| Compound | Symmetry | Case | Method | Electron affinity [eV] |
|---|---|---|---|---|
| CdGeAsP | Cc | (110) slab, outermost layer a half-occupied layer of As, subsurface Cd and P, from the bulk band edges | r2SCAN meta-GGA | 4.07 |